Computed values

According to RPBE//r2SCAN+rVV10, a rearranged form of fluorinated monoclinic ZrO2(-111), with F, after adsorbing 1.5 HF per nm² (1.33 nm² cell) has a surface-modification-induced change in vacuum level relative to the electrostatic potential at the slab center of -0.05 eV.
According to RPBE//r2SCAN+rVV10, an initially adsorbate-free β-Si3N4(0001) surface in a rearranged configuration, with N atoms replaced at an areal density of 5.3 nm⁻², each by 3 F (surface area of 1.50 nm² per cell) (remark: a rebuilt layer, which a real surface needn't reach) has a surface-modification-induced change in vacuum level relative to the electrostatic potential at the slab center of 1.30 eV.
According to rev-vdW-DF2//r2SCAN+rVV10, an AlN(10-10) slab with 1.1 HCl per nm² adsorbed on its originally bare surface (surface area of 0.93 nm² per cell) has a surface-modification-induced change in vacuum level relative to the electrostatic potential at the slab center of 0.53 eV.
According to r2SCAN+rVV10, HBr-treated TiO2 anatase (101) (bare before treatment, 1.7 HBr/nm² adsorbed) (surface area of 1.16 nm² per cell) has a surface-modification-induced change in vacuum level relative to the electrostatic potential at the slab center of 0.58 eV.
According to HSE06//r2SCAN+rVV10, initially bare GaN(10-10) with 1.0 N per nm² removed and 3 Cl put in place of each (surface area of 0.99 nm² per cell) has a surface-modification-induced change in vacuum level relative to the electrostatic potential at the slab center of 1.29 eV.
At the HSE06//r2SCAN+rVV10 level, restructured clean m-HfO2(001) after substituting 2 F for each of 8.5 O atoms per nm² (surface area of 1.05 nm² per cell) (remark: a rebuilt layer, which a real surface needn't reach) shows a surface-modification-induced change in vacuum level relative to the electrostatic potential at the slab center of 1.39 eV.
At the r2SCAN+rVV10 level, an InP(110) slab with 2.0 HBr per nm² adsorbed on its originally bare surface (surface area of 1.47 nm² per cell) (remark: this method missed its lab check on level shifts) shows a surface-modification-induced change in vacuum level relative to the electrostatic potential at the slab center of 0.71 eV.
At the rev-vdW-DF2//r2SCAN+rVV10 level, OH-terminated a-SiO2 with 5.5 HF/nm² adsorbed (rearranged structure) (surface area of 1.45 nm² per cell) (remark: a rebuilt layer, which a real surface needn't reach; one patch of a glass that a learned potential made) shows a surface-modification-induced change in vacuum level relative to the electrostatic potential at the slab center of 0.51 eV.
According to HSE06//r2SCAN+rVV10, initially clean amorphous Al2O3 after adsorption of 2.7 HCl/nm² (surface area of 1.11 nm² per cell) (remark: a rebuilt layer, which a real surface needn't reach; one patch of a glass that a learned potential made) has a surface-modification-induced change in vacuum level relative to the electrostatic potential at the slab center of 0.07 eV.
At the rev-vdW-DF2//r2SCAN+rVV10 level, the fluorinated (110) surface of rutile SnO2 bearing 4.7 terminal and 4.7 bridging F atoms per nm², following uptake of 0.8 HF molecules per nm² (surface area of 1.29 nm² per cell) (remark: sensitive to the slab's thickness) shows a surface-modification-induced change in vacuum level relative to the electrostatic potential at the slab center of 0.01 eV.
According to r2SCAN+rVV10, initially bare wurtzite ZnO(10-10), after adsorbing 17.9 H per nm² (1.34 nm² cell) (remark: a rebuilt layer, which a real surface needn't reach) has a surface-modification-induced change in vacuum level relative to the electrostatic potential at the slab center of -0.03 eV.
According to HSE06//r2SCAN+rVV10, 4H-SiC(0001), with one H on each top Si atom, after adsorbing 6.1 H per nm² (surface area of 0.98 nm² per cell) (remark: a rebuilt layer, which a real surface needn't reach; on the hexagonally stacked one of this polytype's two terraces; r2SCAN+rVV10 missed its lab check on level shifts) has a surface-modification-induced change in vacuum level relative to the electrostatic potential at the slab center of -0.24 eV.
At the RPBE//r2SCAN+rVV10 level, F-covered Si(100) at 6.8 F atoms/nm², starting from the clean p(2×2) buckled-dimer surface (surface area of 1.18 nm² per cell) (remark: r2SCAN+rVV10 missed its lab check on level shifts) shows a surface-modification-induced change in vacuum level relative to the electrostatic potential at the slab center of 1.18 eV.
At the rev-vdW-DF2//r2SCAN+rVV10 level, a rearranged form of amorphous InGaZnO4 with OH, after adsorbing 1.7 HF per nm² (1.16 nm² cell) (remark: a rebuilt layer, which a real surface needn't reach; one patch of a glass that a learned potential made) shows a surface-modification-induced change in vacuum level relative to the electrostatic potential at the slab center of 0.02 eV.
According to rev-vdW-DF2//r2SCAN+rVV10, an initially adsorbate-free β-Ga2O3(010) surface in a rearranged configuration, with O atoms replaced at an areal density of 5.1 nm⁻², each by 2 F (surface area of 1.37 nm² per cell) (remark: a rebuilt layer, which a real surface needn't reach) has a surface-modification-induced change in vacuum level relative to the electrostatic potential at the slab center of 0.12 eV.
At the r2SCAN+rVV10 level, F-doped monolayer MoS2, F substituting for S at 5.7 nm⁻² (surface area of 1.40 nm² per cell) (remark: a rebuilt layer, which a real surface needn't reach) shows a surface-modification-induced change in vacuum level relative to the electrostatic potential at the slab center of -0.22 eV.
At the RPBE//r2SCAN+rVV10 level, initially bare Ge(100), with buckled dimers (p(2×2)), after adsorbing 3.1 HBr per nm² (1.28 nm² cell) (remark: r2SCAN+rVV10 missed its lab check on level shifts) shows a surface-modification-induced change in vacuum level relative to the electrostatic potential at the slab center of 0.80 eV.
According to r2SCAN+rVV10, initially bare Si0.5Ge0.5(100), with buckled dimers (p(2×2)), after adsorbing 0.8 HCl per nm² (surface area of 1.23 nm² per cell) (remark: one random arrangement of the alloy; this method missed its lab check on level shifts) has a surface-modification-induced change in vacuum level relative to the electrostatic potential at the slab center of 0.09 eV.
At the r2SCAN+rVV10 level, a rearranged hexagonal La2O3(0001) surface, hydroxylated with OH groups, with 0.8 F/nm² substituted one-for-one for OH (surface area of 1.20 nm² per cell) shows a surface-modification-induced change in vacuum level relative to the electrostatic potential at the slab center of 0.04 eV.
At the HSE06//r2SCAN+rVV10 level, hydroxyl-terminated cubic bixbyite In2O3(111) carrying 3.4 bridging OH groups per nm², after 1.1 OH groups per nm² were each replaced by one F (surface area of 1.78 nm² per cell) shows a surface-modification-induced change in vacuum level relative to the electrostatic potential at the slab center of 0.52 eV.